{"compound": "orthorhombic PbSn₃Te₂Se₂", "space_group": "Cmmm, #65", "method": "PBEsol", "mean atomic volume [A^3/atom]": 29.4}
{"compound": "Cd2SiO4", "space_group": "I-42m", "method": "DD-r2SCANH", "calculated Eg [eV]": 5.05}
{"compound": "Cd3SSe2", "space_group": "I-4m2", "method": "LDA", "remark": "without LO-TO splitting", "highest Γ-point phonon frequency [cm^-1]": 266}
{"compound": "SrAu2CuSn", "space_group": "I-4m2", "method": "PBEsol", "mean atomic volume [A^3/atom]": 21.9}
{"compound": "tetragonal ordered NbHfGe₀.₅Si₀.₅", "space_group": "P4mm, #99", "system": "using the Nb₂Ti₂GeSi cell parameters", "method": "MACE-MPA-0 (machine-learned potential)", "frequency of the lowest Γ-point optical mode (negative values denote imaginary frequencies) [cm^-1]": 109.2}
{"compound": "orthorhombic MoRh₂", "space_group": "Immm, #71", "method": "PBEsol", "frequency of the lowest Γ-point optical mode (negative values denote imaginary frequencies) [cm^-1]": 142.8}
{"compound": "orthorhombic Co₆Zn₃Si₂Ge", "space_group": "Cmmm, #65", "system": "ε_biax = +2% in the (001) plane, all other strains zero", "method": "PBEsol", "frequency of the lowest Γ-point optical mode (negative values denote imaginary frequencies) [cm^-1]": 120.4}
{"compound": "orthorhombic ZnSb₂", "space_group": "Pna2₁, #33", "method": "r2SCAN+rVV10", "calculated Eg [eV]": 0.91}
{"compound": "tetragonal Ir₁₀CoNi", "space_group": "I4/mmm, #139", "method": "PET-OMat-S (machine-learned potential)", "bulk modulus [GPa]": 302}
{"compound": "trigonal ScAgTe₂", "space_group": "P3m1, #156", "method": "HSE06", "mean atomic volume [A^3/atom]": 29.3}
{"compound": "cubic MgY₃C", "space_group": "Pm3̄m, #221", "system": "under uniaxial strain of +2% in the [110] direction", "method": "LDA", "N(E) within ~0.2 eV of EF [states/eV per atom]": 1.387}
{"compound": "orthorhombic FrCs₃Br₄", "space_group": "Cmmm, #65", "method": "HSE06", "remark": "without LO-TO splitting", "highest Γ-point phonon frequency [cm^-1]": 82}